Bi2Sb2Se3Te3, neutral Sb-on-Te antisite (3-fold site) in a sheet, 20-atom cell by GGA-PBEsol (remark: doubtful) -> E_vac − EF 5.2 eV
SnAu2Ba in R-3m, (11-20) slab, 11.9 Å thick film by PBEsol+D3 -> E_vac − EF 3.8 eV
Au3Zr in Pmmn, (100) slab, 12.0 Å thick film by r2SCAN+SOC -> E_vac − EF 4.7 eV
AuAg6Zn2 in C2/m, (001) surface, 9.5 Å film by r²SCAN -> E_vac − EF 4.3 eV
TaH2 in Fm-3m, (111) slab, 20.8 Å thick film by HSE -> E_vac − EF 4.0 eV
Au2Ba3Ge4 in C2/m, (001) slab, 9.0 Å thick film by GGA-PBEsol -> E_vac − EF 3.3 eV
Mo3TaTi2 in P3m1, (11-20) slab, 6.8 Å thick film by r2SCAN+SOC -> E_vac − EF 4.7 eV
NbIr, (101) film, about 9 Å thick, with Mn for the outermost Nb by MGGAC -> E_vac − EF 4.5 eV
GaCoMn in I4mm, (110) slab, 10.4 Å thick film by HSE -> E_vac − EF 4.5 eV
Z phase (CrNbN), (101) slab, 8.3 Å thick film by HSE -> E_vac − EF 4.2 eV
Pt2FeW in I4/mmm, (100) slab, 3.8 Å thick film by HSE -> E_vac − EF 5.1 eV
AlAg in P4/mmm, (100) slab, 12.8 Å thick film by HISS -> E_vac − EF 4.1 eV
CrHf2N3 in Immm, (001) slab, 4.6 Å thick film by HSEsol -> E_vac − EF 3.6 eV
HfCoSi in Pnma, (010) surface, 3.8 Å film by r2SCAN+rVV10 -> E_vac − EF 4.3 eV
NiCo2Si3, (11-20) slab, ≈8-Å-thick layer, film plane {110} in the underlying cubic frame, outermost Co exchanged for Mn by r2SCAN-L -> E_vac − EF 4.7 eV
WMn2Al in Fm-3m, (110) surface, 4.1 Å film by r²SCAN (remark: doubtful) -> E_vac − EF 4.9 eV
CuAuBa2 in R3m, (11-20) slab, 6.8 Å thick film by r²SCAN -> E_vac − EF 2.6 eV
AlZnCuCa in R3m, (11-20) slab, 6.4 Å thick film by r²SCAN -> E_vac − EF 4.0 eV
Cu9Ca2Sr in C2/m, (100) slab, 4.2 Å thick film by HISS (remark: doubtful) -> E_vac − EF 3.2 eV
MoTi in Pmmn, (010) slab, 4.7 Å thick film by r²SCAN -> E_vac − EF 3.6 eV
Ca2Rh in Fm-3m, (111) surface, 7.9 Å film by r²SCAN -> E_vac − EF 2.5 eV
Cu3SrGe2 in C2/m, (110) slab, 3.9 Å thick film by r²SCAN -> E_vac − EF 3.4 eV
IrScY in Pnma, (010) slab, 12.7 Å thick film by HISS -> E_vac − EF 3.2 eV
Ni2PtTi2 in P4/mbm, (100) slab, 6.7 Å thick film by GGA-PBEsol -> E_vac − EF 3.9 eV
Ga2Ta4N in Pbam, (100) slab, 10.8 Å thick film by GGA-PBEsol -> E_vac − EF 4.4 eV
ScYAsTe in R3m, (11-20) slab, 10.0 Å thick film by HSE -> E_vac − EF 3.4 eV
LaGa3Al in I4mm, (100) surface, 4.5 Å film by HSEsol -> E_vac − EF 4.4 eV
SnAuAg in F-43m, (110) slab, 13.6 Å thick film by r²SCAN -> E_vac − EF 4.5 eV
CoNiAl6 in R3m, (11-20) surface, 5.5 Å film by r²SCAN -> E_vac − EF 4.3 eV
Mg2Zn2Al, (100) film, about 13 Å thick (on the ordered crystal's own axes) by HSE -> E_vac − EF 3.7 eV
NpI3 in P63/m, (0001) surface, 6.8 Å film by PBEsol+SOC (remark: not the ground state; doubtful) -> E_vac − EF 4.7 eV
Sc2FeCo3 in P63/mmc, (10-10) surface, 8.4 Å film by GGA-PBEsol -> E_vac − EF 3.4 eV